Simulation summary

| Crystal | Space group | Case | Method | Remark | Result | expt. |
|---|---|---|---|---|---|---|
| Mg2Si | Fm-3m | - | WC | - | bulk modulus B 59 GPa | bulk modulus 57 GPa |
| Pb4S2SeTe | P2/m | - | PBE | - | lattice parameter along the a axis 7.596 Å; b lattice parameter 4.385 Å; unit-cell parameter c 7.599 Å; density ρ 7.651 g/cm3; average nearest-neighbor distance 3.051 Å; β (conventional cell) 109.5 degrees | - |
| Zr4GeSb7 | Pm, monoclinic | neutral antimony vacancy (V(Sb)) (site 7 of 7), 24-site supercell, all Δμ = 0 relative to the elemental phases | r²SCAN | - | energy of formation 1.09 eV | - |
| TaHfC2 | P-6m2, hexagonal | neutral hafnium vacancy (V(Hf)), 32-site supercell, all Δμ = 0 relative to the elemental phases | PET-MAD-S 1.6 (machine-learned potential) | - | energy of formation 6.60 eV | - |
| ordered K0.75Na0.25H | Pm-3m, cubic | - | PET-OMAD-S (machine-learned potential) | - | volume per atom 20.2 Å^3/atom | - |
| ordered In0.5Ga1.5O3 | R3, rhombohedral | substitutional cadmium impurity at the gallium site (Cd(Ga)) (site 2 of 3), 1 of 12 replaced | LDA | - | substitution energy E_sub 4.12 eV | - |
| Zr6CN3 | R3 | S substituting for N (site 1 of 3), 1 in 9 | PBE | - | lattice parameter along the a axis 5.733 Å; unit-cell parameter c 15.98 Å; average bond length at the dopant site (6 nearest neighbors) 2.477 Å; atomic volume change ΔΩ/Ω0 2.753 % | - |
| RbKSeBr3Cl3 | R3m | - | revPBE+D3 | doubtful: it includes the strain energy of another functional's geometry | formation energy per atom -1.32 eV/atom | - |
| tetragonal zirconium oxide | - | (100) surface plane, 10.8 Å thick film | LDA | - | ionisation energy 6.11 eV | - |
| GeSi3C3Sn | P3m1, trigonal | - | r²SCAN | - | calculated band gap 0.00 eV | - |
| MoVS2Se2 | P-6m2, hexagonal | neutral sulfur on the molybdenum site (S(Mo)), 24-site supercell, all Δμ = 0 relative to the elemental phases | r²SCAN | doubtful: it includes the strain energy of another functional's geometry | energy of formation 6.16 eV | - |
| Si3GeS4Se4 | P1, triclinic | - | PBE0@PBE | - | calculated band gap 3.39 eV | - |
| CrPd3Co2O6 | C2/m | (010) surface, 8.5 Å film | PBEsol | - | D(E) averaged from about 0.2 eV below to about 0.2 eV above EF 0.628 states/eV per atom; DOS spin polarization near EF 4.29 %; maximum atom-resolved spin moment 2.000 μ_B | - |
| 2H-tungsten telluride | P63/mmc, hexagonal | - | rev-vdW-DF2 | - | volume per atom 25.6 Å^3/atom | - |
| ordered Cd0.5Hg0.5S | Pmn21, orthorhombic | (100) surface plane, 12.7 Å thick film | HSE06@PBE | - | calculated band gap 1.92 eV | - |
| H4MnO2Cl2 | C2/m, monoclinic | substitutional sulfur impurity at the chlorine site (S(Cl)), 1 of 8 replaced | r²SCAN | not the ground state | calculated width of the largest electronic gap close to EF 1.443 eV; calculated gap between the highest occupied and lowest unoccupied levels 0.279 eV | - |
| ZrTiHf2C2N2 | P4/mmm, tetragonal | - | r²SCAN | - | lattice parameter along the a axis 3.222 Å; unit-cell parameter c 9.026 Å | - |
| LuReNiAl | F-43m, cubic | (110) surface plane, 8.9 Å thick film | PBEsol | - | surface energy per unit area 1.39 J m⁻² | - |
| MgCd2ZnTe4 | Cm, monoclinic | (010) surface plane, 9.2 Å thick film | PBE | - | average nearest-neighbor distance 2.726 Å; extent of the slab's atomic coordinates along the surface normal 7.609 Å; shortest nearest-neighbor distance 2.624 Å | - |
| TiVGeSi3 | C222, orthorhombic | - | PBEsol | - | formation energy per atom -0.54 eV/atom | - |
| ordered BaGe0.5Si0.5 | - | (010) slab, thickness ≈ 8 Å, indices referred to the ordered cell, Pb substituted for the outermost Si | PBE | - | E_vac − EF 3.11 eV | - |
| RuNiGe2 | Pmn21, orthorhombic | (010) surface plane, 16.8 Å thick film | r²SCAN | - | average nearest-neighbor distance 2.398 Å; extent of the slab's atomic coordinates along the surface normal 15.76 Å; shortest nearest-neighbor distance 2.354 Å | - |
| ThGeSe | I4/mmm, tetragonal | neutral hydrogen at an interstitial site (H(i)), calculated in a cell of 30 atoms | r²SCAN | - | largest displacement magnitude among host-lattice atoms 0.485 Å | - |
| InSbTe3 | R3m, rhombohedral | 2D form, N = 2 layers | PBE+D3(BJ) | - | cleavage energy Ecl 0.48 J m⁻² | - |
| YCuOS | Pmm2 | F substituting for O, under +1.6% of biaxial strain in the (001) plane (on the ordered crystal's own axes), 1 in 8 | LDA | - | calculated width of the largest electronic gap close to EF 0.291 eV; calculated gap between the highest occupied and lowest unoccupied levels 0.000 eV | - |
| Li3YBi2 | P-3m1 | neutral Y vacancy, 36-atom cell | PBE | doubtful | D(E) averaged from about 0.4 eV below to about 0.4 eV above EF 0.257 states/eV per atom | - |
| MnCoB4 | Pmm2, orthorhombic | - | PBE | doubtful: it includes the strain energy of another functional's geometry | formation energy per atom -0.26 eV/atom | - |
| ordered AgBr0.75Cl0.25 | P-43m, cubic | - | HSE06+D3(BJ) | doubtful: it includes the strain energy of another functional's geometry | mixing enthalpy with respect to F-43m AgBr and F-43m AgCl 0.856 meV atom⁻¹ | - |
| YScTa2O8 | P2, monoclinic | - | TPSS | - | volume per atom 12.4 Å^3/atom | - |
| B1 indium(III) nitride | - | (001) surface plane, 4.7 Å thick film | WC | - | D(E) averaged from about 0.2 eV below to about 0.2 eV above EF 0.156 states/eV per atom | - |
| Al2Cu | P-3m1, trigonal | +2% biaxial strain in the (0001) plane ({111} of the parent cubic lattice) | PBEsol | - | D(E) averaged from about 0.4 eV below to about 0.4 eV above EF 0.299 states/eV per atom | - |
| ordered In0.5Ga0.5S | R3m, rhombohedral | 2D form, N = 4 layers | PBE+D3(BJ) | doubtful | electron affinity χ 5.34 eV | - |